When a Bi-on-vanadium substitution (next to 6 Se) in Mo<sub>2</sub>V<sub>2</sub>S<sub>3</sub>Se<sub>5</sub> (P3m1, No. 156) (1 in 6) is calculated with SevenNet-0 (machine-learned potential) (remark: doubtful: it includes the strain energy of another functional's geometry), the substitution energy is 2.93 eV.

We ran DFT-r2SCAN on a neutral native Mn interstitial in CsLiMnTe<sub>2</sub> (I-4m2, No. 119) (45-atom cell) (remark: not the ground state) and found that its net spin moment of the cell is 48 μB and its largest spin moment on one atom is 4.546 μB.